At the r2SCAN+rVV10 level, orthorhombic Au₃IrOF₄ (Cmme) (remark: the magnetic order is undecided) shows a total magnetic moment per atom of 0.10 μB/atom. At the r2SCAN level, orthorhombic ZrMnFe (Cmcm) shows a total magnetic moment per atom of 0.00 μB/atom. According to r2SCAN, tetragonal ScHfSi (I4/mmm) has a total magnetic moment per atom of 0.00 μB/atom. According to r2SCAN, monoclinic InGa₂AlO₆ (P2₁/m) has a total magnetic moment per atom of 0.00 μB/atom. At the r2SCAN+rVV10 level, orthorhombic C₂N₂Se₂ (P2₁2₁2₁) shows a total magnetic moment per atom of 0.00 μB/atom. At the r2SCAN level, Fe2NiSn3 (Cmmm) shows a total magnetic moment per atom of 0.00 μB/atom. At the r2SCAN level, tetragonal NaFe₂Al₂H₁₂ (P-4m2) shows a total magnetic moment per atom of 0.18 μB/atom. At the r2SCAN level, tetragonal TaRe₂C (I4/mmm) shows a total magnetic moment per atom of 0.00 μB/atom. According to r2SCAN+rVV10, hexagonal HfNi₄As₄ (P-6m2) has a total magnetic moment per atom of 0.00 μB/atom. According to r2SCAN, monoclinic Ra₂BaIrO₆ (C2/m) has a total magnetic moment per atom of 0.00 μB/atom. According to r2SCAN+rVV10, rhombohedral Nb₃SbS₆ (R3m) (remark: the magnetic order is undecided) has a total magnetic moment per atom of 0.01 μB/atom. At the r2SCAN level, trigonal LaTiRuO₆ (P312) shows a total magnetic moment per atom of 0.00 μB/atom. According to r2SCAN+rVV10, AgBiTeSe (Pnma) has a total magnetic moment per atom of 0.00 μB/atom. At the r2SCAN+U level, orthorhombic MnAlF₇ (C222₁) (remark: the magnetic order is undecided) shows a total magnetic moment per atom of 0.33 μB/atom. At the r2SCAN level, orthorhombic Sr₅Sn₂Ge (Fmmm) shows a total magnetic moment per atom of 0.00 μB/atom. At the r2SCAN+U level, orthorhombic V₂SiO₅ (Fddd) shows a total magnetic moment per atom of 0.00 μB/atom.